{"formula": "scheelite-type MoCaO₄", "sg": "I4₁/a, no. 88", "case": "substitutional vanadium impurity at the molybdenum site, site fraction 1/8", "xc": "LDA", "remark": "doubtful: it includes the strain energy of another functional's geometry", "energy of substitution [eV]": 1.6}
{"formula": "(11-20) ScCsGeBr₆ surface", "sg": "P312, no. 149", "case": "14.0 Å thick layer", "xc": "SG4", "computed E_gap [eV]": 2.8}
{"formula": "LaPtBN", "sg": "P4/nmm", "xc": "HSE06", "remark": "doubtful: it includes the strain energy of another functional's geometry", "E_form [eV/atom]": -1.2}
{"formula": "Sr2CoCuP2", "sg": "P-6m2", "xc": "HSE12s", "remark": "doubtful: the run may have ended in a false, metastable or unconverged electronic or spin state", "near-Fermi-level density of states (DOS, window half-width ≈ 0.4 eV) [states/eV per atom]": 0.153, "spin polarisation near the Fermi level [%]": -50.46, "maximum local spin moment [Bohr magnetons]": 2.083}
{"formula": "stannite ZnCu₂GeS₄", "sg": "I-42m, no. 121", "case": "substitutional cadmium impurity at the germanium site (CdGe), site fraction 1/4", "xc": "r2SCAN", "unit cell dimension a [Å]": 5.288, "c-axis length [Å]": 10.79, "average nearest-neighbor distance at the 4-coordinate dopant site [Å]": 2.475, "atomic volume change ΔΩ/Ω_0 [%]": 1.869}
{"formula": "RhPtCu4", "sg": "P4/mmm", "case": "(110) surface, 7.7 Å film", "xc": "PBEsol", "surface energy σ [J m-2]": 2.1}
{"formula": "Ba2Zn4AlSn3", "sg": "P-4m2", "case": "neutral Sn vacancy (4-fold site), 30-atom cell", "xc": "r2SCAN", "average outward relaxation of the first-neighbor shell around the defect [Å]": -0.072, "largest host-atom relaxation distance [Å]": 0.153}
{"formula": "AlPtMnTi", "sg": "F-43m, no. 216", "case": "substitutional vanadium impurity at the titanium site, site fraction 1/8", "xc": "AM05", "remark": "doubtful: it includes the strain energy of another functional's geometry", "energy of substitution [eV]": 1.0}
{"formula": "(100) Ag₃AsS₄ surface", "sg": "Pmn2₁, no. 31", "case": "15.5 Å thick layer", "xc": "HISS", "valence band maximum below the vacuum level [eV]": 6.8}
{"formula": "(010) WTiB₂ surface", "sg": "Pmc2₁, no. 26", "case": "13.4 Å thick layer", "xc": "PBEsol", "work function [eV]": 4.6}
{"formula": "(11-20) AlInPSb surface", "sg": "P3m1, no. 156", "case": "4.2 Å thick layer", "xc": "PBEsol", "valence band maximum below the vacuum level [eV]": 5.4}
{"formula": "(11-20) NiGeO₃ surface", "sg": "R-3, no. 148", "case": "4.9 Å thick layer", "xc": "PBEsol", "maximum local spin moment [Bohr magnetons]": 1.523}
{"formula": "NbTi₄N₄", "sg": "I4/m, no. 87", "case": "neutral titanium monovacancy (VTi), 36-atom cell, μ_i = μ_i(pure element)", "xc": "r2SCAN+SOC", "remark": "doubtful: it includes the strain energy of another functional's geometry", "defect formation energy [eV]": 3.7}
{"formula": "TaAgN₂", "sg": "I-42d, no. 122", "xc": "vdW-DF3-opt1", "E_form [eV/atom]": -0.6}
{"formula": "YSc4", "sg": "I4/mmm", "case": "(110) surface, 7.0 Å film", "xc": "rMS-RPBEl", "work function [eV]": 2.7}
{"formula": "RhRuMgSi", "sg": "F-43m, no. 216", "case": "substitutional germanium impurity at the silicon site (GeSi), site fraction 1/8", "xc": "PBEsol", "energy of substitution [eV]": 0.7}